{"compound": "gas-phase dissociation MoCpMe(CO)3 → MoMe(CO)3 + Cp", "method": "r²SCAN-D4//ωB97X-D3(BJ)", "remark": "not checked against measurements", "bond dissociation energy at 0 K [eV]": 3.79}
{"compound": "loss of C2H4 from NiCl2(C2H4) to give NiCl2 in the gas phase", "method": "ωB97M-V//ωB97X-D3(BJ)", "remark": "not checked against measurements", "bond dissociation energy at 0 K [eV]": 0.59}